* clean silicon (100) surface with buckled dimers in a p(2×2) arrangement, etch step PF3(g) → F (on 1 Si) + PF2 (on 1 Si) (PF3 breaking its P-F bond), cell area 1.18 nm²: transition-state theory on rev-vdW-DF2//r²SCAN+rVV10 (remark: not checked against measurements; a higher saddle may lie on the way) log10 of the rate of crossing the barrier in s⁻¹ (from the gas at 1 Torr, per free site, 250 °C) 4.0, log10 of the rate of crossing the barrier in s⁻¹ (from the gas at 1 Torr, per free site, 600 °C) 3.2, log10 of the rate constant of crossing the barrier in s⁻¹ (from the adsorbed state, 25 °C) 6.6, log10 of the rate constant of crossing the barrier in s⁻¹ (from the adsorbed state, 250 °C) 9.4, log10 of the rate constant of crossing the barrier in s⁻¹ (from the adsorbed state, 600 °C) 10.9
* chlorine-passivated silicon (001) surface with 2×1 periodicity, reaction P(SiH3)3(g) + Cl* → P(SiH3)2* + SiH3Cl(g) (exchange with a surface group; the two bonds swap partners) at a surface Ge atom next to Si, 2.36 nm² supercell: transition-state theory on rev-vdW-DF2//r²SCAN+rVV10 (remark: not checked against measurements) log10 of the rate of crossing the barrier in s⁻¹ (from the gas at 1 Torr, per free site, 400 °C) -6.9, log10 of the rate of crossing the barrier in s⁻¹ (from the gas at 1 Torr, per free site, 600 °C) -5.6, log10 of the rate of crossing the barrier in s⁻¹ (from the gas at 1 Torr, per free site, 800 °C) -4.7, log10 of the rate of crossing the barrier in s⁻¹ (from the gas at 1 Torr, per free site, 1000 °C) -4.1, log10 of the rate constant of crossing the barrier in s⁻¹ (from the adsorbed state, 400 °C) 2.4, log10 of the rate constant of crossing the barrier in s⁻¹ (from the adsorbed state, 600 °C) 4.0
* β-Si3N4(0001) with OH and NH coverages of 6.0 and 6.0 nm⁻², etch step (*N)2(*NH)Si(OH) + H2O(g) → (*N)(*NH)Si(OH)2 + *NH (H2O breaking the Si-N back bond (to *N)), cell area 1.50 nm²: transition-state theory on r²SCAN+rVV10 (remark: this method missed its lab check on barriers; the surface is metastable, as it has a lower form) log10 of the rate of crossing the barrier in s⁻¹ (from the gas at 1 Torr, per free site, 25 °C) -20.9, log10 of the rate of crossing the barrier in s⁻¹ (from the gas at 1 Torr, per free site, 250 °C) -11.3, log10 of the rate of crossing the barrier in s⁻¹ (from the gas at 1 Torr, per free site, 600 °C) -6.0, log10 of the rate constant of crossing the barrier in s⁻¹ (from the adsorbed state, 25 °C) -20.0, log10 of the rate constant of crossing the barrier in s⁻¹ (from the adsorbed state, 250 °C) -6.2, log10 of the rate constant of crossing the barrier in s⁻¹ (from the adsorbed state, 600 °C) 1.1
* amorphous SiO2 surface bearing 4.1 OH per square nanometer, etch step (*O)SiF3 + CH3F(g) → *OCH3 + SiF4(g) (CH3F breaking the last Si-O back bond; once the site has reacted with 2 HF), scission of the 1.60 Å bond at the Si with starting bonds Si-F 1.56, 1.57, 1.57 Å and Si-O 1.60 Å, in-plane cell area 1.45 nm²: transition-state theory on HSE06-D3(BJ)//r²SCAN+rVV10 with a ωB97M-V cluster correction (remark: r2SCAN+rVV10 missed its lab check on barriers; one patch of a glass that a learned potential made; one site of one small amorphous model; the surface is metastable, as it has a lower form) log10 of the rate of crossing the barrier in s⁻¹ (from the gas at 1 Torr, per free site, 25 °C) -31.5, log10 of the rate of crossing the barrier in s⁻¹ (from the gas at 1 Torr, per free site, 250 °C) -17.3, log10 of the rate of crossing the barrier in s⁻¹ (from the gas at 1 Torr, per free site, 600 °C) -9.5, log10 of the rate constant of crossing the barrier in s⁻¹ (from the adsorbed state, 25 °C) -26.8, log10 of the rate constant of crossing the barrier in s⁻¹ (from the adsorbed state, 250 °C) -10.5, log10 of the rate constant of crossing the barrier in s⁻¹ (from the adsorbed state, 600 °C) -1.8
* Ir(111) at zero adsorbate coverage, etch step CHF3(g) → CHF2 (on 1 Ir) + F (on 1 Ir) (CHF3 breaking its C-F bond), 1.02 nm² supercell: transition-state theory on RPBE//r²SCAN+rVV10 (remark: not checked against measurements; a structure isn't fully relaxed) log10 of the rate of crossing the barrier in s⁻¹ (from the gas at 1 Torr, per free site, 25 °C) -36.4, log10 of the rate of crossing the barrier in s⁻¹ (from the gas at 1 Torr, per free site, 250 °C) -19.6, log10 of the rate of crossing the barrier in s⁻¹ (from the gas at 1 Torr, per free site, 600 °C) -10.3
* (2×1) Ge(100) with one chlorine atom chemisorbed on each atom of the surface dimers, etch step (*Ge)2(*GeCl)GeCl + HF(g) → (*Ge)2(*GeCl)GeF + HCl(g) (HF replacing Cl), cell area 1.28 nm²: transition-state theory on HSE06-D3(BJ)//r²SCAN+rVV10 (remark: r2SCAN+rVV10 missed its lab check on barriers) log10 of the rate of crossing the barrier in s⁻¹ (from the gas at 1 Torr, per free site, 25 °C) -11.5, log10 of the rate of crossing the barrier in s⁻¹ (from the gas at 1 Torr, per free site, 250 °C) -5.4, log10 of the rate of crossing the barrier in s⁻¹ (from the gas at 1 Torr, per free site, 600 °C) -2.1, log10 of the rate constant of crossing the barrier in s⁻¹ (from the adsorbed state, 25 °C) -4.9, log10 of the rate constant of crossing the barrier in s⁻¹ (from the adsorbed state, 250 °C) 2.6
* fluorinated α-Al2O3(0001) with 15.3 F/nm², ligand transfer F* + SiCl4 → Cl* + SiFCl3, which hands Cl to a top Al atom (originally bonded to 3 O and 3 F), 1.37 nm² supercell: transition-state theory on ωB97M-V//r²SCAN+rVV10 (remark: r2SCAN+rVV10 missed its lab check on barriers; a higher saddle may lie on the way; a surface atom is also pulled from its site) log10 of the rate of crossing the barrier in s⁻¹ (from the gas at 1 Torr, per free site, 150 °C) -32.4, log10 of the rate of crossing the barrier in s⁻¹ (from the gas at 1 Torr, per free site, 250 °C) -25.9, log10 of the rate of crossing the barrier in s⁻¹ (from the gas at 1 Torr, per free site, 350 °C) -21.4, log10 of the rate constant of crossing the barrier in s⁻¹ (from the adsorbed state, 150 °C) -25.1, log10 of the rate constant of crossing the barrier in s⁻¹ (from the adsorbed state, 250 °C) -17.9, log10 of the rate constant of crossing the barrier in s⁻¹ (from the adsorbed state, 350 °C) -13.0
* AlN(10-10) passivated with NH2 on Al and H on N, one on each top-layer atom, reaction N-AlMe(OiPr)* + H → N-Al(OiPr)(CH2)* + H2 (hydrogen abstraction by a radical; following N-H* + AlMe2(OiPr) → N-AlMe(OiPr)* + CH4; the grafted Al is bonded to one N and one NH2 of the surface), 0.93 nm² supercell: transition-state theory on HSE06-D3(BJ)//r²SCAN+rVV10 (remark: not checked against measurements) log10 of the rate of crossing the barrier in s⁻¹ (from the gas at 1 Torr, per free site, 100 °C) 3.3, log10 of the rate of crossing the barrier in s⁻¹ (from the gas at 1 Torr, per free site, 200 °C) 3.7, log10 of the rate of crossing the barrier in s⁻¹ (from the gas at 1 Torr, per free site, 300 °C) 3.9, log10 of the rate of crossing the barrier in s⁻¹ (from the gas at 1 Torr, per free site, 400 °C) 4.1
* 4H-polytype SiC, (0001) surface with bilayer steps, remaining dangling bonds terminated by H, reaction N2(g) → N2* (addition to dangling bonds; one N atom bonds to each site) at an atom of a step's edge and a top atom bonded to it (bare C and bare Si), 2.62 nm² supercell: transition-state theory on HSE06-D3(BJ)//r²SCAN+rVV10 (remark: r2SCAN+rVV10 missed its lab check on barriers) log10 of the rate of crossing the barrier in s⁻¹ (from the gas at 1 Torr, per free site, 1100 °C) -2.1, log10 of the rate of crossing the barrier in s⁻¹ (from the gas at 1 Torr, per free site, 1350 °C) -1.4, log10 of the rate of crossing the barrier in s⁻¹ (from the gas at 1 Torr, per free site, 1600 °C) -0.9
* clean GaAs(001) with the c(4×4)β reconstruction, reaction H2(g) → H* + H* (dissociative adsorption) at the two atoms of one dimer (bare As and bare As), dimer in the middle position of its block, in-plane cell area 1.28 nm²: transition-state theory on rev-vdW-DF2//r²SCAN+rVV10 (remark: r2SCAN+rVV10 missed its lab check on barriers) log10 of the rate of crossing the barrier in s⁻¹ (from the gas at 1 Torr, per free site, 400 °C) -11.1, log10 of the rate of crossing the barrier in s⁻¹ (from the gas at 1 Torr, per free site, 550 °C) -8.3, log10 of the rate of crossing the barrier in s⁻¹ (from the gas at 1 Torr, per free site, 700 °C) -6.4
* wurtzite ZnO(0001) with a bridging hydroxyl coverage of 5.6 OH/nm², reaction O-ZnEt* + H2O → O-Zn(OH)* + C2H6 (co-reactant's ligand exchange; following O-H* + ZnEt2 → O-ZnEt* + C2H6; the grafted Zn is bonded to one O and one OH of the surface), 1.08 nm² supercell: transition-state theory on RPBE//r²SCAN+rVV10 (remark: r2SCAN+rVV10 missed its lab check on barriers; the barrier may be largely the molecule's release from another site; the polar slab has an unscreened field) log10 of the rate of crossing the barrier in s⁻¹ (from the gas at 1 Torr, per free site, 200 °C) -4.8, log10 of the rate of crossing the barrier in s⁻¹ (from the gas at 1 Torr, per free site, 300 °C) -3.9, log10 of the rate of crossing the barrier in s⁻¹ (from the gas at 1 Torr, per free site, 400 °C) -3.2, log10 of the rate constant of crossing the barrier in s⁻¹ (from the adsorbed state, 100 °C) -3.3, log10 of the rate constant of crossing the barrier in s⁻¹ (from the adsorbed state, 200 °C) 0.0, log10 of the rate constant of crossing the barrier in s⁻¹ (from the adsorbed state, 300 °C) 2.2
* Ru(0001), with a quarter layer of O in hcp hollows (2×2), etch step HF(g) → F (on 1 Ru) + H (on 1 O) (HF splitting its H-F bond, starting over Ru and O), 1.01 nm² cell: transition-state theory on RPBE//r²SCAN+rVV10 (remark: not checked against measurements) log10 of the rate of crossing the barrier in s⁻¹ (from the gas at 1 Torr, per free site, 600 °C) 1.7
* amorphous HfO2 with an unpassivated surface, etch step NF3(g) → 2 F (each on 1 Hf) + NF (on 1 O) (NF3 breaking its N-F bond), 1.19 nm² supercell: transition-state theory on ωB97M-V//r²SCAN+rVV10 (remark: not checked against measurements; one patch of a glass that a learned potential made) log10 of the rate of crossing the barrier in s⁻¹ (from the gas at 1 Torr, per free site, 250 °C) 3.5, log10 of the rate of crossing the barrier in s⁻¹ (from the gas at 1 Torr, per free site, 600 °C) 2.9, log10 of the rate constant of crossing the barrier in s⁻¹ (from the adsorbed state, 25 °C) 7.3, log10 of the rate constant of crossing the barrier in s⁻¹ (from the adsorbed state, 250 °C) 9.6, log10 of the rate constant of crossing the barrier in s⁻¹ (from the adsorbed state, 600 °C) 10.8
* H-passivated Si(001)-2×1, except at the reaction site, with a single As atom in the closest non-bonded top-layer site of the same type, reaction SiH2Cl2(g) → SiH2Cl* + Cl* (dissociative adsorption) at the two atoms of one dimer (bare Si and bare Si), As without H, 2.36 nm² supercell: transition-state theory on RPBE//r²SCAN+rVV10 (remark: r2SCAN+rVV10 missed its lab check on barriers) log10 of the rate of crossing the barrier in s⁻¹ (from the gas at 1 Torr, per free site, 400 °C) -0.8, log10 of the rate of crossing the barrier in s⁻¹ (from the gas at 1 Torr, per free site, 600 °C) -0.3, log10 of the rate of crossing the barrier in s⁻¹ (from the gas at 1 Torr, per free site, 800 °C) 0.1, log10 of the rate of crossing the barrier in s⁻¹ (from the gas at 1 Torr, per free site, 1000 °C) 0.4
* fluorinated anatase TiO2(001), with 4.7 terminal F per nm², etch step HF(g) → F (on 1 Ti) + H (on 1 O) (HF splitting its H-F bond, starting over Ti and O), 1.28 nm² supercell: transition-state theory on ωB97M-V//r²SCAN+rVV10 (remark: not checked against measurements) log10 of the rate of crossing the barrier in s⁻¹ (from the gas at 1 Torr, per free site, 600 °C) 4.4, log10 of the rate constant of crossing the barrier in s⁻¹ (from the adsorbed state, 25 °C) 11.6, log10 of the rate constant of crossing the barrier in s⁻¹ (from the adsorbed state, 250 °C) 11.9, log10 of the rate constant of crossing the barrier in s⁻¹ (from the adsorbed state, 600 °C) 12.1
* clean Si0.75Ge0.25(001)-2×1, strained to the lattice of Si (−1.0%), reaction PH3(g) → PH2* + H* (dissociative adsorption) at the two atoms of one dimer (bare Ge and bare Ge), 2.36 nm² cell: transition-state theory on r²SCAN+rVV10 (remark: this method missed its lab check on barriers; one random arrangement of the alloy) log10 of the rate of crossing the barrier in s⁻¹ (from the gas at 1 Torr, per free site, 400 °C) 3.4, log10 of the rate of crossing the barrier in s⁻¹ (from the gas at 1 Torr, per free site, 600 °C) 3.2, log10 of the rate of crossing the barrier in s⁻¹ (from the gas at 1 Torr, per free site, 800 °C) 3.1, log10 of the rate of crossing the barrier in s⁻¹ (from the gas at 1 Torr, per free site, 1000 °C) 3.1
* bare (111)-oriented bixbyite In2O3 surface, etch step CHF3(g) → CHF2 (on 1 O) + F (on 2 In) (CHF3 breaking its C-F bond), cell area 1.78 nm²: transition-state theory on rev-vdW-DF2//r²SCAN+rVV10 (remark: not checked against measurements) log10 of the rate of crossing the barrier in s⁻¹ (from the gas at 1 Torr, per free site, 25 °C) -18.1, log10 of the rate of crossing the barrier in s⁻¹ (from the gas at 1 Torr, per free site, 250 °C) -9.0, log10 of the rate of crossing the barrier in s⁻¹ (from the gas at 1 Torr, per free site, 600 °C) -3.9, log10 of the rate constant of crossing the barrier in s⁻¹ (from the adsorbed state, 25 °C) -14.4, log10 of the rate constant of crossing the barrier in s⁻¹ (from the adsorbed state, 250 °C) -2.4, log10 of the rate constant of crossing the barrier in s⁻¹ (from the adsorbed state, 600 °C) 4.1